Calculated properties

the reactant complex of the gas-phase ligand exchange Co(tmeda)Cl2 + SiH2Cl2 → CoH(tmeda)Cl + SiHCl3 (quartet; tmeda: tetramethylethylenediamine) was studied in ωB97X-D3(BJ), where its Co-Cl internuclear distance for the bond broken in going from reactants to products equals 2.24 Å, its Mayer bond order (MBO) of the Co–Cl bond cleaved during the reaction equals 0.76, its Si-H internuclear distance for the bond broken in going from reactants to products equals 1.47 Å, its Mayer bond order (MBO) of the Si–H bond cleaved during the reaction equals 0.94, its r(Co–H) for the bond made in the reaction equals 4.25 Å and its Co–H Mayer BO (bond made in the reaction) equals 0.00.
Ni2Si (dinickel silicide) in #62 (Co2Si-type structure, axes b < a < c, in shear on (010) along [001], other stresses relaxed) was studied in DFT (r2SCAN), where its lowest Γ-point optical mode frequency at a shear strain of 14% (imaginary frequencies given as negative) equals 2.50 THz.
zinc blende Zn0.67Mg0.33O with S on 4.17% of the anion sites (stress-free, one quasi-random Zn32Mg16O46S2 cell) was studied in r2SCAN+rVV10, where its mean Zn charge state from Bader partitioning, positive for electron loss equals 1.25 e, its mean Mg charge state from Bader partitioning, positive for electron loss equals 1.73 e, its mean O charge state from Bader partitioning, positive for electron loss equals -1.43 e and its mean S charge state from Bader partitioning, positive for electron loss equals -1.01 e.
An O atom (bonded to 2 In and 1 Zn; 1.64 Å from the defect) at an O vacancy holding two H (charge +2; as one H on metal and a hydroxyl; the missing O was bonded to 3 In; nearest metals In at 1.9 Å, In at 2.3 Å, In at 2.7 Å, Zn at 3.3 Å and Zn at 3.4 Å) in indium zinc oxide (amorphous, 1 In per 1 Zn) was studied in LAK on r2SCAN geometries (remark: such values missed their lab check; a learned potential made the glass; includes a lasting rearrangement of the glass), where its ¹⁷O quadrupolar coupling constant C_Q equals 2.43 MHz.
Mn substituting for Zr in m-zirconia (charge +1, spin 2, about C1 symmetry, nucleus: Mn with 6 O at 1.83 to 2.05 Å, part of the defect and with the most spin) was studied in hybrid DFT (HSE06), where its atomic spin population (Voronoi partitioning) equals 2.993 electrons, its s contribution to the site's PAW-sphere spin magnetisation equals 0.016 electrons, its p-orbital spin population in the atom's PAW sphere equals 0.024 electrons and its d-projected spin magnetization within the atom's PAW sphere equals 2.945 electrons.
Within DFT (r2SCAN), P42/nmc tetragonal Hf0.5Zr0.5O2 containing 6.25% magnesium and 12.5% niobium on the metal sites (stress-free, one quasi-random Hf13Zr13Nb4Mg2O64 cell) (remark: the same calculation in r2SCAN+rVV10 missed its lab check; the tetragonal cell is distorted, and is tetragonal only on average) is found to have a tr(ε^S)/3 (static, relative) of 40.0, a lowest principal low-frequency permittivity at constant strain, electronic plus ionic of 19.3, an intermediate principal value of the clamped static dielectric tensor of 44.6 and a highest principal static relative permittivity at constant strain of 56.0.
[TeOF3(OH)]2- in aqueous media (square pyramidal, singlet) was studied in ωB97M-V/SMD//B3LYP-D4 with 12 explicit outer waters, where its total IAO charge of the explicit outer hydration shell equals -0.54 e.
Within RPBE on r2SCAN geometries, Fe migration by the vacancy mechanism in Ti2AlC in P63/mmc (on Al's site, paired with a vacancy of Al) (remark: not checked against measurements; activation energies built on it missed their lab check) is found to have an in-plane migration barrier, (001) plane of 0.80 eV and a maximum saddle-point energy of the dopant-moving jumps, with the lowest dopant–vacancy pair as zero of 0.40 eV.
Within r2SCAN ΔSCF on r2SCAN+rVV10 geometries, a surface Co atom (bonded to H and 9 Co; level with the adsorbate-free surface's top heavy atom; one of 2 alike) beside the adsorbed product of the step GeH4 → GeH3* + H* on bare Co(0001) surface (coverage 1.19 per nm²) (remark: its lab check passed, but had no case like this; the product may have lower forms; about the mean of a spin-split line) is found to have a Co 2p3/2 binding energy shift relative to the substrate peak of -0.07 eV, an initial-state part of BE(Co 2p3/2) − BE(substrate Co 2p3/2) of -0.09 eV and a Co 2p3/2 final-state shift vs. the substrate line of 0.02 eV.
Within DFT (r2SCAN), one boron atom introduced into the amorphous WSi2 structure (in one cell, at the highest saddle of the easiest endless path, with nearby atoms Si 2.07, Si 2.10, Si 2.11, Si 2.16, W 2.18 Å away, without zero-point energy) (remark: not checked against measurements; for H in metallic glasses such barriers are mostly above the measured ones; a learned potential made the glass) is found to have an Ea,P per atom (α-rhombohedral B as reference) of 1.61 eV.
Within r2SCAN with half a core hole, an O atom (neighbours Zn at 1.92 Å (which has 4 O), Zn at 1.94 Å (4 O), Zn at 1.96 Å (4 O), Zn at 2.25 Å (5 O)) in indium zinc oxide (amorphous, 1 In per 3 Zn) (defect-free, quenched sample 5, rearranged to a lower form, 1 eV broadening, energy scale calibrated to ZnO's measured peak) (remark: not checked against measurements; a learned potential made the glass) is found to have an absolute height of the 1st of 3 peaks in the oxygen K-edge absorption spectrum of 1.08 Mb, an absolute height of the 2nd of 3 peaks in the oxygen K-edge absorption spectrum of 0.70 Mb and an O K-edge XANES peak cross-section (peak 3 of 3) of 0.52 Mb.
Within r2SCAN on r2SCAN+rVV10 geometries, a C atom (in C8H19N2OW; bonded to 3 H and C; one of 6 alike) of the adsorbed product of the step O-W(NtBu)2(NMe2)* + H2O → O-W(NtBu)2(OH)* + HNMe2 (earlier: W(NtBu)2(NMe2)2 binds at O-H and loses NMe2 as HNMe2) on a-InGaZnO4 functionalized with OH at 6.9 groups/nm² (coverage 0.86 per nm²) (remark: one small patch, and a learned potential made the glass; the surface is metastable, as it has a lower form; the product may have lower forms) is found to have a Bader charge on C in the ground state of 0.04 e, a C Bader charge (core-hole state, incl. hole charge) of -1.08 e, a number of electrons gained by the adsorbate on core-hole formation from Bader analysis, which overestimates the charge transfer of 0.15 and a CLS_max − CLS_min for C 1s over like atoms (initial state) of 0.33 eV.